Simulation summary

Q: What does scalar-relativistic CCSD(T) give for an isolated Na⁰–Pd⁰ atom pair (lowest electronic state found, relative to the separate atoms) (remark: not checked against measurements)?
A: The interatomic potential energy U(r) at r = 0.2 Å is 9336.0 eV, the interatomic potential energy U(r) at r = 0.25 Å is 5733.6 eV, the interatomic potential energy U(r) at r = 0.3 Å is 3747.5 eV, the interatomic potential energy U(r) at r = 0.35 Å is 2591.5 eV, the interatomic potential energy U(r) at r = 0.4 Å is 1865.6 eV and the interatomic potential energy U(r) at r = 0.45 Å is 1354.5 eV.